Calculated properties

Calculations on the (110) facet of BaTe2O6 (#63) (terminated by O (out of BaO) over Te, 2 O, Ba (out of BaO) and 2 O, from the bulk band edges) with r2SCAN yield an electron affinity of 3.5 eV.